Calculated properties

[DFT-r2SCAN] Pd4Cu3As (space group I4/mmm): plasma frequency = 5.10 eV, r.m.s. Fermi speed = 6.28 ×10⁵ m/s, electrical resistivity times electron MFP = 12.3 ×10⁻¹⁶ Ω m², ħω_p,min = 4.45 eV, max. plasma freq. = 5.40 eV, resistivity scaling figure of merit ρλ for the best axis = 10.9 ×10⁻¹⁶ Ω m²
[DFT-r2SCAN] LaRh3Sb (space group Imma): plasma frequency = 3.57 eV, r.m.s. Fermi speed = 4.61 ×10⁵ m/s, electrical resistivity times electron MFP = 18.7 ×10⁻¹⁶ Ω m², ħω_p,min = 3.28 eV, max. plasma freq. = 3.95 eV, resistivity scaling figure of merit ρλ for the best axis = 16.3 ×10⁻¹⁶ Ω m²